Calculated properties

low-density a-InGaZnO4 (ρ = 5.53 g/cm³), Zn atom (bonded to 4 O at 1.88 to 2.03 Å), quenched, defect-free, sample ID 2 / HSE06 on r²SCAN geometries (remark: such values missed their lab check; a learned potential made the glass) / ⁶⁷Zn quadrupolar coupling constant C_Q -26.5 MHz